CuLaTe$_{2}$ (P3m1, no. 156) by r2SCAN+rVV10 → ε(0) 16.1